Crystal  Symmetry  Case  Method  Result
CsCl-type RuSc  -  +3% axial strain in the [110] direction  AM05+SOC  density of states N(E) averaged over approximately EF ± 0.2 eV 0.936 states/eV per atom; average electron speed at the Fermi level 5.009 10⁵ m/s
intermetallic AuAgSn3  C2  +3% axial strain in the [100] direction  r²SCAN  density of states N(E) averaged over approximately EF ± 0.2 eV 0.383 states/eV per atom; applied uniaxial stress (σ > 0 for tension) 0.584 GPa
hafnium niobium nitride (Hf2NbN3)  P-3m1  at the lattice parameters of Hf2ZrN3  GGA-PBE  density of states N(E) averaged over approximately EF ± 0.2 eV 0.341 states/eV per atom; isotropically averaged Drude plasma energy 7.631 eV; intraband plasma energy for polarisation parallel to the basal plane 8.079 eV; Drude plasma energy ħω_p along the c axis 6.643 eV; ρ0λ averaged over transport directions 7.494 10⁻¹⁶ Ω m²; bulk resistivity × MFP, basal plane 6.583 10⁻¹⁶ Ω m²
intermetallic CuSn4AuBi4  C2  ε_biax = +2.4% in the (001) plane, all other strains zero  PBE+D3(BJ)  density of states N(E) averaged over approximately EF ± 0.2 eV 0.547 states/eV per atom
intermetallic AlRhCo2  Pmmm  -  GGA-PBEsol  density of states N(E) averaged over approximately EF ± 0.2 eV 1.429 states/eV per atom; spin polarization near the Fermi level -25.65 %; max. atomic spin moment ms 1.016 μB
V3Cr3Ga2  Pmm2  -  GGA-PBE  density of states N(E) averaged over approximately EF ± 0.2 eV 1.042 states/eV per atom
MoSnSe4  P-6m2  on the lattice of MoReSe4  vdW-DF-cx  density of states N(E) averaged over approximately EF ± 0.2 eV 0.360 states/eV per atom
intermetallic BiNi  P63/mmc  at the lattice parameters of BiPd  GGA-PBEsol  density of states N(E) averaged over approximately EF ± 0.2 eV 0.729 states/eV per atom; max. atomic spin moment ms 0.000 μB